formula; system; theory; remark; lower limit of log10 of the uptake rate on TiN(100) over that on SiO₂ at 150 °C; lower limit of log10 of the uptake rate on TiN(100) over that on SiO₂ at 250 °C; lower limit of log10 of the uptake rate on TiN(100) over that on SiO₂ at 350 °C; upper limit of the common logarithm of the ratio of the uptake rate on the (100) surface of TiN to that on SiO₂ at 150 °C; upper limit of the common logarithm of the ratio of the uptake rate on the (100) surface of TiN to that on SiO₂ at 250 °C; upper limit of the common logarithm of the ratio of the uptake rate on the (100) surface of TiN to that on SiO₂ at 350 °C
bare TiN(100) against amorphous SiO₂ terminated by 4.1 OH per nm²; "initial uptake of (1-ethyl-1,4-cyclohexadiene)(ethylbenzene)ruthenium after the inhibitor aniline (100 Pa; a full layer wherever it stays), p_precursor = 10 Pa"; transition-state theory on r2SCAN+rVV10 (no better than guessing on published processes); "this method missed its lab check on sticking probabilities; first steps on ideal surfaces, not a film's selectivity; one patch of a glass that a learned potential made; the limits are for a further step that takes 1 s or no time; the reference surface relaxed to a lower form; the slab has a lower form; this approach missed its lab check on selectivity; uptake on SiO2 is rough; uptake on TiN(100) is rough"; -70.3; -57.6; -48.5; -65.9; -50.4; -40.9